Calculated properties

[DFT (r2SCAN)] Sr6BiAl(BO3)6 in R-3, neutral O vacancy: ΔM_tot per vacancy = 0.00 Bohr magnetons
[r2SCAN+rVV10] tetragonal ZnInGaTe4 in I-4, neutral V(Zn): ΔM_tot per vacancy = 0.00 Bohr magnetons